Simulation summary

compound; space group; case; method; remark; result
tetragonal SrTiO3; I4/mcm; Al on Ti's site next to interstitial H, charge 0, C1 but nearly Cs symmetry; r2SCAN meta-GGA; the perfect host has unstable modes in r2SCAN; "bond length H-O (at the defect) 0.968 Å; distance H···O (to the nearest acceptor that the defect's H faces) 1.927 Å; mean distance from Al to 6 O neighbours (for the defect's Al) 1.917 Å; net spin moment 0 μB"
zirconium(IV) silicate (ZrSiO₄); I4₁/amd; Al_{Si}–Hᵢ center, charge state 0, C1 symmetry; HSE06 at r2SCAN's lattice; -; "bond length H-O (at the defect) 0.981 Å; distance H···O (to the nearest acceptor that the defect's H faces) 1.967 Å"